Calculated properties

YScO3 [Pnma], Lu substituting for Sc, 1 in 8 by r²SCAN -> calculated width of the largest electronic gap close to E_F 4.861 eV, calculated gap between the highest occupied and lowest unoccupied levels 4.861 eV [measured: YScO3 (amorphous): band gap = 6.0 eV (film)]
cubic AlF3, neutral interstitial He (He_i), periodic cell with 64 atoms by DD-r2SCANH -> calculated width of the largest electronic gap close to E_F 14.82 eV, calculated gap between the highest occupied and lowest unoccupied levels 14.82 eV [measured: undoped AlF3 (R-3c): band gap = 11.0 eV (approximate value)]
CsRbLiSb [P21/m] by rMGGAC -> strong optical absorption onset E_onset at 10 μm⁻¹ 2.381 eV, reflectance (589 nm) 23.96 %, real part of the complex refractive index at 589 nm 2.916, k (589 nm) 0.082, real part of the complex refractive index at 193 nm 1.073, k (193 nm) 0.933
Mg6Si2N [Fm-3m, No. 225], Cd dopant on a Mg site (Cd_Mg), substituted fraction x = 1/48 by r²SCAN -> lattice parameter a 8.468 Å, average distance from the dopant site to its nearest neighbor 2.366 Å, lattice volume change on a per-atom basis 0.231 %